We ran DFT (PBEsol) on a Ge atom occupying an As lattice site in ScAsO3 (No. 160) (substituted fraction x = 1/7) and found that its computed max. energy gap near EF is 2.844 eV and its computed electronic gap between occupied and empty levels is 0.827 eV.
When a neutral vacancy on the Cl sublattice in AcOCl (actinium oxychloride) (No. 129) (supercell of 24 atoms) is calculated with mBJ, the computed max. energy gap near EF is 3.148 eV and the computed electronic gap between occupied and empty levels is 2.361 eV.
When a Cu atom occupying a Co lattice site in L12 TaCo3 (No. 221) (substituted fraction x = 1/24) is calculated with PET-OMat-S (machine-learned potential), the substitutional energy is 0.41 eV.
When HfTiSiGe (No. 11) is calculated with DFT (PBEsol), the enthalpy of formation is -0.78 eV atom⁻¹.
When the (10-10) surface of Fe7Co2 (P-3m1) (6.9 Å film) is calculated with HSE06 hybrid DFT, the computed bandgap energy is 0.00 eV.
When a Nb atom occupying a Ru lattice site in Sr3CoRuO6 (No. 167) (substituted fraction x = 1/4) is calculated with r2SCAN+rVV10, the substitutional energy is -5.54 eV.
When a neutral Sn-on-Ga antisite in Y5Ga2Sn (Fmmm) (32-atom cell) is calculated with HSE06 hybrid DFT, the DOS near EF (about ±0.4 eV) is 0.695 states/eV per atom.
When Ti4Co4Cu4Ga2AlIn (No. 121) is calculated with SOGGA, the enthalpy of formation is -0.35 eV atom⁻¹.
We ran HSE06 hybrid DFT on CaY2AlO (No. 123) and found that its DOS near EF (about ±0.4 eV) is 0.365 states/eV per atom, its GH is 57.88 GPa, its aggregate Young's modulus Y (VRH) is 139.0 GPa, its C11 is 156.4 GPa, its C12 is 49.07 GPa and its C13 is 38.18 GPa.
When a Pb atom occupying a Sc lattice site (site 2 of 2) in YSc4In2N7 (No. 12) (substituted fraction x = 1/8) is calculated with r2SCAN+rVV10, the total magnetization of the cell is 1 Bohr magnetons and the largest local magnetic moment (spin contribution) is 0.188 Bohr magnetons.
When a Se atom occupying a N lattice site in rock-salt yttrium(III) nitride (No. 225) (substituted fraction x = 1/27) is calculated with r2SCAN+D3(BJ), the substitutional energy is 1.39 eV.
When the (11-20) face of SrTa2O6 (strontium metatantalate) (No. 162) (5.3 Å thick layer) is calculated with r2SCAN meta-GGA, the surface energy is 0.84 J m-2.
When B19 MoRh(0 0 1) (No. 51) (4.8 Å thick layer) is calculated with HSE06 hybrid DFT, the DOS near EF (about ±0.2 eV) is 1.084 states/eV per atom.
When the neutral H interstitial in Sr2Ir3CuGa4 (No. 115) (supercell of 30 atoms) is calculated with DFT-LDA, the DOS near EF (about ±0.4 eV) is 0.455 states/eV per atom.
We ran HSE06 hybrid DFT on the (10-10) face of SrNiO3 (strontium nickelate) (No. 186) (9.3 Å thick layer) and found that its EA is 2.25 eV.
We ran DFT-LDA on InGaNAs(11-20) (No. 160) (5.6 Å thick layer) and found that its ionization energy is 4.99 eV.
When a neutral vacancy on the O sublattice (site 2 of 3) in Ta2O5 (ditantalum pentoxide) (No. 63) (supercell of 42 atoms, under oxygen-rich conditions) is calculated with r2SCAN+D3(BJ)-ATM, the defect formation enthalpy ΔHf is 6.01 eV.
We ran HSE06 hybrid DFT on a (100) surface slab of YCu2Si2 (approximately 8 Å thick) and found that its computed bandgap energy is 0.00 eV.
When Ca2HgI4 (No. 166) is calculated with SCAN+rVV10, the mean atomic volume is 40.8 A^3/atom.
When BaSrTaNbO6 (No. 216) is calculated with r2SCAN+rVV10, the mean atomic volume is 13.4 A^3/atom.
We ran r2SCAN meta-GGA on K2Na2ZnCd3Bi2Sb2 (No. 8) and found that its mean atomic volume is 30.5 A^3/atom.
We ran r2SCANh on a Hf atom occupying a Mo lattice site in Chevrel-phase Mo3Te4 (substituted fraction x = 1/12) and found that its computed max. energy gap near EF is 0.288 eV. Experimentally, undoped Mo3Te4 (hR15, R-3) has a band gap of 0 eV (a metal, no gap).
When a Fe atom occupying a Ni lattice site (site 1 of 2) in G-phase Ti6Ni7Al16 (substituted fraction x = 1/7) is calculated with DFT-LDA (remark: doubtful: it includes the strain energy of another functional's geometry), the substitutional energy is 0.53 eV.
When a freestanding sheet of ZrTe (zirconium monotelluride) (No. 129) (thickness of 2 layers) is calculated with r2SCAN+D3(BJ), the cleavage energy Ecl is 0.65 J m-2.